First-principles data

compound, symmetry, method, result
NpTi₂O₆, C2/m, HSE06 hybrid DFT, free path beyond which half of the heat is carried at 300 K by the Boltzmann equation in HSE06 46.2 nm; share of the heat-carrying phonons' scattering that is by four-phonon collisions at 300 K by the Boltzmann equation in HSE06 13.7 %
M'-gadolinium orthotantalate, -, HSE06 hybrid DFT, free path beyond which half of the heat is carried at 300 K by the Boltzmann equation in HSE06 25.7 nm; share of the heat-carrying phonons' scattering that is by four-phonon collisions at 300 K by the Boltzmann equation in HSE06 4.7 %
Y3O4Cl, Cmcm, HSE06 hybrid DFT, free path beyond which half of the heat is carried at 300 K by the Boltzmann equation in HSE06 5.7 nm; mean lattice thermal conductivity with one isotope of each element at 300 K by the Boltzmann equation in HSE06 3.91 W/(m K); share of the heat-carrying phonons' scattering that is by four-phonon collisions at 300 K by the Boltzmann equation in HSE06 15.4 %
BaMn₂O₄, P2₁/m, HSE06 hybrid DFT, free path beyond which half of the heat is carried at 300 K by the Boltzmann equation in HSE06 8.3 nm; share of the heat-carrying phonons' scattering that is by four-phonon collisions at 300 K by the Boltzmann equation in HSE06 13.7 %